Simulation summary

Crystal  Space group  Functional  Remark  Result
PdFe<sub>2</sub>  P6<sub>3</sub>/mmc  EAM (force field)  -  cell volume per atom 13.1 Å3/atom
MgGeO<sub>2</sub>  P4/nmm  LDA  doubtful  minimum optical phonon frequency ω<sub>min</sub> at the Γ point (imaginary modes negative) -180.0 1/cm